C11H9NO4 [P-1] by r²SCAN+rVV10 → mean Bader atomic volume of carbon 8.8 Å3, mean Bader atomic volume of hydrogen 4.9 Å3, mean Bader atomic volume of oxygen 17.2 Å3, mean Bader atomic volume of nitrogen 12.7 Å3
LaZrIn6 [P4/mmm] by r2SCAN → mean Bader atomic volume of lanthanum 23.1 Å3, mean Bader atomic volume of zirconium 18.6 Å3, mean Bader atomic volume of indium 25.9 Å3
KCa(NH2)3 [P21/c] by r2SCAN → mean Bader atomic volume of potassium 20.8 Å3, mean Bader atomic volume of calcium 12.6 Å3, mean Bader atomic volume of nitrogen 19.0 Å3, mean Bader atomic volume of hydrogen 5.1 Å3
NiIrSi [Pnma] by r2SCAN → mean Bader atomic volume of nickel 10.2 Å3, mean Bader atomic volume of iridium 18.1 Å3, mean Bader atomic volume of silicon 8.2 Å3
LaPd4In3 [R-3m] by r2SCAN → mean Bader atomic volume of lanthanum 22.7 Å3, mean Bader atomic volume of palladium 21.2 Å3, mean Bader atomic volume of indium 17.9 Å3
BaIn2P2 [P21/m] by r²SCAN+rVV10 → mean Bader atomic volume of barium 27.6 Å3, mean Bader atomic volume of indium 24.1 Å3, mean Bader atomic volume of phosphorus 30.2 Å3
RbNi2Te3 [P-3m1] by r²SCAN+rVV10 → mean Bader atomic volume of rubidium 28.9 Å3, mean Bader atomic volume of nickel 15.0 Å3, mean Bader atomic volume of tellurium 37.4 Å3
LaAgZn [C2/m] by r2SCAN → mean Bader atomic volume of lanthanum 23.9 Å3, mean Bader atomic volume of silver 25.2 Å3, mean Bader atomic volume of zinc 20.8 Å3
Ca3Ir2Ge4 [C2/m] by r2SCAN → mean Bader atomic volume of calcium 13.8 Å3, mean Bader atomic volume of iridium 25.3 Å3, mean Bader atomic volume of germanium 23.5 Å3
Hf2Ni9Cu [P4/mmm] by r2SCAN → mean Bader atomic volume of hafnium 11.8 Å3, mean Bader atomic volume of nickel 12.1 Å3, mean Bader atomic volume of copper 10.8 Å3
ScRuSb [Pnma] by r2SCAN → mean Bader atomic volume of scandium 11.6 Å3, mean Bader atomic volume of ruthenium 21.5 Å3, mean Bader atomic volume of antimony 24.4 Å3
Sr3LaAg4 [P4/mmm] by r2SCAN → mean Bader atomic volume of strontium 21.6 Å3, mean Bader atomic volume of lanthanum 24.8 Å3, mean Bader atomic volume of silver 36.0 Å3